Calculated properties

1. Sr2MoO5 [I4mm], on the lattice of Ba2MoO5: hybrid DFT (HSE06) calculated E_g (direct) 4.844 eV